Simulation summary

Calculations on the (110) facet of tetragonal intermetallic Sc2HfCu (P4/mmm) (thickness t = 8.9 Å) with HSE06 yield a density of states within about 0.2 eV of the Fermi level of 0.825 states/eV per atom.
With HISS, we obtain for the (110) facet of orthorhombic intermetallic AgCuAu2Sn2 (Cmme) (thickness t = 8.0 Å) a density of states within about 0.2 eV of the Fermi level of 0.319 states/eV per atom.
Calculations on the (11-20) surface of Sr2NiCu (R3m) (8.3 Å film) with r2SCAN+rVV10 yield a density of states within about 0.2 eV of the Fermi level of 0.687 states/eV per atom.
With r2SCAN+D3(BJ), we obtain for the (11-20) surface of Pt2Pd7 (P-31m) (9.5 Å film) a density of states within about 0.2 eV of the Fermi level of 1.830 states/eV per atom.
Calculations on the (100) facet of monoclinic intermetallic Ba3Pd7In2 (C2/m) (thickness t = 9.4 Å) with r2SCAN yield a density of states within about 0.2 eV of the Fermi level of 0.454 states/eV per atom.
With HSE12s, we obtain for monoclinic Hf2TaSSe5 (Cm) a density of states within about 0.2 eV of the Fermi level of 0.264 states/eV per atom.
With LDA, we obtain for the (100) surface of Y2Pd2Au (P4/mbm) (11.1 Å film) (remark: doubtful) a density of states within about 0.2 eV of the Fermi level of 0.605 states/eV per atom.
With HSE06, we obtain for the (10-10) facet of trigonal intermetallic Co2Ni2Cu (P-3m1) (thickness t = 4.3 Å) a density of states within about 0.2 eV of the Fermi level of 0.229 states/eV per atom, a spin polarisation near the Fermi level of 26.98 % and a largest spin moment on one atom of 2.101 μB.
Calculations on the (100) facet of tetragonal strontium manganese iridium phosphide (SrMnIrP2) (I-4m2) (thickness t = 7.9 Å) with BLYP yield a density of states within about 0.2 eV of the Fermi level of 0.555 states/eV per atom, a spin polarisation near the Fermi level of -43.28 % and a largest spin moment on one atom of 2.484 μB.
With r2SCAN, we obtain for a thin film exposing the (11-20) face of manganese zinc carbide (Mn2ZnC) (about 8 Å thick, orientation given in the ordered crystal's axes, with copper in place of the outermost manganese) a density of states within about 0.2 eV of the Fermi level of 0.357 states/eV per atom, a spin polarisation near the Fermi level of 3.73 % and a largest spin moment on one atom of 2.406 μB.
With HSE06, we obtain for the (001) facet of tetragonal intermetallic AgCu4 (P4/nmm) (thickness t = 17.1 Å) a density of states within about 0.2 eV of the Fermi level of 0.224 states/eV per atom.
With HSE03, we obtain for the (010) facet of orthorhombic Pd5NiGeSi2 (Amm2) (thickness t = 5.6 Å) a density of states within about 0.2 eV of the Fermi level of 0.251 states/eV per atom.
With vdW-DF-cx, we obtain for the (100) surface of YZrAs (P4/nmm) (6.1 Å film) a density of states within about 0.2 eV of the Fermi level of 1.218 states/eV per atom.
Calculations on the (110) facet of cubic intermetallic FeW3 (Fm-3m) (thickness t = 6.5 Å) with rVV10 yield a density of states within about 0.2 eV of the Fermi level of 1.016 states/eV per atom, a spin polarisation near the Fermi level of -0.82 % and a largest spin moment on one atom of 1.876 μB.
With LDA, we obtain for the (0001) facet of hexagonal intermetallic Pd3Cu (P6_3/mmc) (thickness t = 8.9 Å) a density of states within about 0.2 eV of the Fermi level of 1.287 states/eV per atom.
With r2SCAN, we obtain for the (100) surface of SrRh2Ga2 (P4/nmm) (8.7 Å film) (remark: doubtful) a density of states within about 0.2 eV of the Fermi level of 0.385 states/eV per atom.
With PBEsol, we obtain for a thin film exposing the (111) face of nickel zinc nitride (Ni6Zn2N) (about 12 Å thick, orientation given in the ordered crystal's axes, with copper in place of the outermost nickel) a density of states within about 0.2 eV of the Fermi level of 0.575 states/eV per atom.
Calculations on the (110) facet of tetragonal intermetallic Rh5Cu (P4/mmm) (thickness t = 7.6 Å) with LDA yield a density of states within about 0.2 eV of the Fermi level of 1.799 states/eV per atom.
With HSE06, we obtain for tetragonal hafnium tantalum germanide (HfTa2Ge2) (P4/mbm) a density of states within about 0.2 eV of the Fermi level of 0.176 states/eV per atom.
With mBEEF, we obtain for a thin film exposing the (001) face of intermetallic HfCoAl2 (thickness ≈ 13 Å, indices referred to the ordered cell) a density of states within about 0.2 eV of the Fermi level of 0.412 states/eV per atom.
Calculations on orthorhombic intermetallic MnFe7 (Cmmm) with r2SCAN yield a density of states within about 0.2 eV of the Fermi level of 0.769 states/eV per atom, a spin polarisation near the Fermi level of -64.72 % and a largest spin moment on one atom of 3.574 μB.
With GAM, we obtain for the (101) facet of tetragonal intermetallic Ag2Cu3 (P4/nmm) (thickness t = 11.3 Å) a density of states within about 0.2 eV of the Fermi level of 0.256 states/eV per atom.
Calculations on the (010) facet of monoclinic niobium cobalt silicide (Nb2CoSi2) (C2/m) (thickness t = 5.5 Å) with HSE06 yield a density of states within about 0.2 eV of the Fermi level of 0.542 states/eV per atom.
With HSE06, we obtain for the (100) facet of tetragonal intermetallic BaPt2Zn2 (I4/mmm) (thickness t = 4.3 Å) a density of states within about 0.2 eV of the Fermi level of 0.384 states/eV per atom.
Calculations on orthorhombic vanadium platinum boride (VPtB) (Cmcm) with r2SCAN+SOC yield a density of states within about 0.2 eV of the Fermi level of 0.564 states/eV per atom.
Calculations on a (110) film of RuCo2Al (about 8 Å thick, with Ga for the outermost Al) with r2SCAN yield a density of states within about 0.2 eV of the Fermi level of 0.565 states/eV per atom, a spin polarisation near the Fermi level of -23.76 % and a largest spin moment on one atom of 1.682 μB.
Calculations on the (100) facet of tetragonal intermetallic CaZn3Al (I4mm) (thickness t = 10.4 Å) with SOGGA yield a density of states within about 0.2 eV of the Fermi level of 0.489 states/eV per atom.
Calculations on hexagonal intermetallic La3Ir2PtSn3 (P-62m) with HSE12s yield a density of states within about 0.2 eV of the Fermi level of 0.407 states/eV per atom.
Calculations on the (110) facet of tetragonal intermetallic RhAu2Zn3 (P4/mmm) (thickness t = 6.4 Å) with LDA (remark: doubtful) yield a density of states within about 0.2 eV of the Fermi level of 0.325 states/eV per atom.
With HSE06, we obtain for the (001) facet of tetragonal intermetallic Ta2W (I4/mmm) (thickness t = 19.5 Å) a density of states within about 0.2 eV of the Fermi level of 0.625 states/eV per atom.
Calculations on the (100) facet of tetragonal intermetallic Sc4RuCo (I422) (thickness t = 15.6 Å) with r2SCAN yield a density of states within about 0.2 eV of the Fermi level of 0.816 states/eV per atom.
Calculations on hexagonal intermetallic La3Pt2NiSn3 (P-62m) with PBEsol yield a density of states within about 0.2 eV of the Fermi level of 0.367 states/eV per atom, a shear modulus (Hill average) of 47.60 GPa, a Young's modulus (Hill average) of 123.2 GPa, an elastic constant C11 of 155.5 GPa, an elastic constant C12 of 59.25 GPa and an elastic constant C13 of 78.70 GPa.